cubic AlP(110) (film thickness 9.7 Å) was studied in PBE (remark: doubtful: it includes the strain energy of another functional's geometry), where its surface energy σ equals 0.9 J/m^2. Ge substituting for Si in beta-Si3N4 in P63/m (1 in 12) was studied in PBE, where its substitution energy E_sub equals 2.6 eV.